Calculated properties

r2SCAN on r2SCAN+rVV10 geometries run on amorphous Al2O3 with 7.2 OH per nm², F atom (in a molecule with no bond to the surface; bonded to S; F-S 1.57 Å) of intact adsorbed SF4, coverage 0.90 per nm² (remark: one small patch, and a learned potential made the glass; the surface is metastable, as it has a lower form; partly dissociated, with a bond stretched by over 18%; at best metastable, as a reacted form is lower; less sure, as electrons probably drifted into a level that the hole pulls down) finished: Bader charge on F in the core-hole state, including the charge of the hole = 0.04 e, Bader electrons gained by the adsorbate upon core-hole creation (overestimates the charge transfer) = 0.24